First-principles data

We ran HSE06 on CN (F-43m) (remark: doubtful: it includes the strain energy of another functional's geometry) and found that its ΔE relative to Pnnm is 2294 meV atom⁻¹.
When 1T-PdSe2 (initial space group C2/m) is calculated with LDA (remark: doubtful: it includes the strain energy of another functional's geometry), the ΔE relative to Pnnm is -59.98 meV atom⁻¹.
We ran PBEsol on GaS (Pnnm, no. 58) (initial space group P21/c) and found that its ΔE relative to Pnnm is -0.010 meV atom⁻¹.